Crystal, Symmetry, Theory, Atomisation energy per atom including spin-orbit effects [eV/atom]
MgNbIrZn, F-43m, r²SCAN, 4.38
ordered Na0.5Li0.5TaS2, P-3m1, r²SCAN, 5.08
K3WN3, Cmcm, r²SCAN, 4.08
NaHfCl14, P1, r²SCAN+rVV10, 2.57
lanthanum hafnium oxynitride (LaHfO2N), I212121, r²SCAN, 7.17
(HNO3)(XeF2), Pnma, r²SCAN+rVV10, 2.77
RbOsO3, P63/mmc, r²SCAN, 4.80
calcium magnesium tungstate (Ca2MgWO6), I4/m, r²SCAN, 6.03
C16H26Cl2N4O4Pt, P-1, r²SCAN+rVV10, 4.39
Ca2HfH8, Imm2, r²SCAN, 3.18
MgSc2HfN4, P2/m, r²SCAN, 6.26
C9H20Cl2N2O5Pt, P-1, r²SCAN+rVV10, 4.25
Rh5Pt3, P4/mmm, r²SCAN, 5.24
PtOCl3, P2/c, r²SCAN+rVV10, 2.93
C8H16Cl2O2Pt, C2/c, r²SCAN+rVV10, 4.17
Y4RhIr, C2/c, r²SCAN, 5.33